First-principles data

| compound | case | functional | result |
|---|---|---|---|
| solid Cu(C9H15N2)2 (C9H15N2 has SMILES CCN=C(C)C=C1CCC[N-]1) | molecular crystal, sp. gr. C2/c, Z(primitive) = 2 | rev-vdW-DF2 | mass per unit volume 1.333 g/cm3; cell edge length parallel to the unique axis 8.087 Å; lowest optical phonon frequency at Γ 10 cm-1 |
| polar orthorhombic (Pca21) Hf0.5Zr0.5O2 with Mg on 3.12% of the cation sites and compensating vacancies on 1.56% of the O sites | stress-free, one quasi-random Zr16Hf15MgO63 cell | r2SCAN+rVV10 | volumetric mass density 8.007 g/cm3; effective polar-mode frequency 306 cm-1 |
| t-phase (P42/nmc) Hf<sub>0.5</sub>Zr<sub>0.5</sub>O<sub>2</sub> with Ge dopants on 3.12% of cation sites and non-charge-compensating vacancies on 3.12% of O sites | fully relaxed Zr<sub>16</sub>Hf<sub>15</sub>GeO<sub>62</sub> supercell, one special quasi-random structure | r2SCAN+rVV10 | volumetric mass density 8.112 g/cm3; effective polar-mode frequency 182 cm-1 |
| ZrO<sub>2</sub> in space group Pca2₁ (No. 29) | (101) film, equibiaxial strain +3% (tensile positive) | r2SCAN+rVV10 | volumetric mass density 5.832 g/cm3; effective polar-mode frequency 265 cm-1 |
| Y/F co-substituted polar orthorhombic ZrO<sub>2</sub>, Y at 3.12% of the cation sublattice and F at 1.56% of the anion sublattice | fully relaxed Zr<sub>31</sub>YO<sub>63</sub>F supercell, one special quasi-random structure | r2SCAN+rVV10 | volumetric mass density 6.004 g/cm3; effective polar-mode frequency 305 cm-1 |
| wurtzite GaN with 16.7% Be and 16.7% Zr on the cation sublattice | fully relaxed Ga<sub>32</sub>Be<sub>8</sub>Zr<sub>8</sub>N<sub>48</sub> supercell, one special quasi-random structure | r2SCAN+rVV10 | volumetric mass density 5.665 g/cm3; ω<sub>eff</sub>,⊥ of the polar phonons (⊥ c) 524 cm-1; ω<sub>eff</sub>,∥ of the polar phonons (∥ c) 417 cm-1 |
| germanium-doped Hf<sub>0.5</sub>Zr<sub>0.5</sub>O<sub>2</sub> in the polar Pca2_1 phase, Ge on 6.25% of cation sites | (111) film, +2% epitaxial strain, one Hf<sub>15</sub>Zr<sub>15</sub>Ge<sub>2</sub>O<sub>64</sub> SQS supercell | r2SCAN+rVV10 | volumetric mass density 7.930 g/cm3; effective polar-mode frequency 270 cm-1 |
| aluminum and niobium co-doped HfO<sub>2</sub>, monoclinic P21/c polymorph, 6.25% and 6.25% of cation sites respectively | coherent with the (001) plane of the polar phase at +2% biaxial strain, in its own most stable orientation, one SQS supercell (Hf<sub>28</sub>Al<sub>2</sub>Nb<sub>2</sub>O<sub>64</sub>) | r2SCAN+rVV10 | volumetric mass density 9.563 g/cm3; effective polar-mode frequency 339 cm-1 |